tundrite Na2Ce2TiSiO6(CO3)2 was studied in r²SCAN+U, where its electron effective mass at 3° from the a axis equals 4.0 m_e and its electron effective mass at 9° from the normal to the ac plane equals 11 m_e. BaVF5 (P212121) was studied in r²SCAN+U, where its b-axis electron effective mass equals 13 m_e. Within r²SCAN, Na2ZnH4 (sodium zinc hydride) (#62) is found to have an electron m* (∥ c) of 0.46 m_e, a m_e* along a of 0.47 m_e and a b-axis electron effective mass of 2.0 m_e. Li3Fe2HP4O14 (#2) was studied in r²SCAN+U, where its m_e* at 12° from b equals 19 m_e and its m_e* (16° from a*) equals 30 m_e.